compound; functional; ideal work of separation (W_sep) [J/m²]; shortest interfacial contact distance [Å]; interface dipole barrier [eV]
R3m GeTe(11-20) on I4/mmm Ba2SnO4(001); r²SCAN+rVV10; 0.59; 1.86; 2.84